First-principles data

r²SCAN+SOC gives ordered W0.5Mo0.5Ge2(1 1 0) (P4/mmm) (4.7 Å thick) a vacuum work function of 4.62 eV. DFT-HSE06 gives In5Bi (R32) a DOS near E_F (about ±0.4 eV) of 0.409 states/eV per atom. rVV10 gives ZrFe4Ge2 (P42/mnm) a DOS near E_F (about ±0.4 eV) of 0.905 states/eV per atom, a spin polarisation in the vicinity of the Fermi level of -2.93 % and a highest spin moment of any atom of 0.961 μ_B. DFT-r2SCAN gives the (110) surface of NbVMo3 (Cmcm) (8.5 Å film) a vacuum work function of 4.20 eV. r²SCAN+rVV10 gives a Ni atom occupying an Au lattice site (Ni_{Au}) (8-fold site) in Ca2Au3Zn4Sn (C222) (1 of 9 replaced) a substitutional energy of 0.59 eV. HISS predicts that a slab cut parallel to the (100) plane of BaMgGa3 (≈14 Å thick, Ga → Sn substitution at the outermost Ga sites) has a calculated E_gap of 0.00 eV. DFT-PBEsol gives Au2Ag (I41/amd) a DOS near E_F (about ±0.4 eV) of 0.312 states/eV per atom. MACE-MPA-0 (machine-learned potential) gives Ru2CuO6 (P42/mnm) a cell volume per atom of 10.8 Å³ per atom. vdW-DF gives Hf substituting for Zr in ZrTiSe4 (P2/m) (1 in 4) (remark: doubtful: it includes the strain energy of another functional's geometry) a substitutional energy of 0.07 eV. DFT-HSE06 predicts that MnPd8(1 1 0) (I4/mmm) (11.6 Å thick) has a DOS near E_F (about ±0.2 eV) of 0.449 states/eV per atom, a spin polarisation in the vicinity of the Fermi level of -42.65 % and a highest spin moment of any atom of 4.382 μ_B. SCAN gives a P atom occupying a N lattice site (P_{N}) (next to 1 Ge and 3 Si) in SnGe2Si3N8 (R-3m) (1 of 16 replaced) a calculated max. energy gap near E_F of 0.819 eV and a calculated energy of the lowest unoccupied state relative to the highest occupied state of 0.819 eV. DFT-HSE06 gives ReCr5 (P-1) a cell volume per atom of 11.8 Å³ per atom. optPBE-vdW predicts that SrNi2F6(11-20) (P-31m) (10.4 Å thick) has a total magnetic moment per atom of 0.44 μ_B/atom. MVS gives an Au atom occupying a Pt lattice site (Au_{Pt}) in Hf6PtSn (Pm-3) (1 of 4 replaced) a DOS near E_F (about ±0.4 eV) of 0.808 states/eV per atom. r²SCAN+rVV10 gives FeZn2(0 0 1) (Cmcm) (6.3 Å thick) a vacuum work function of 4.68 eV. r²SCAN+rVV10 gives Mo3Co3Al2(10-10) (R32) (6.0 Å thick) a DOS near E_F (about ±0.2 eV) of 1.066 states/eV per atom.